Calculated properties

Task: estimate the r2SCAN result for BaHf(PO4)2 [P-3] (at 300 K).
Answer: wavenumber below which vibrational modes carry 50% of the heat current 67 cm⁻¹ and wavenumber below which vibrational modes carry 90% of the heat current 301 cm⁻¹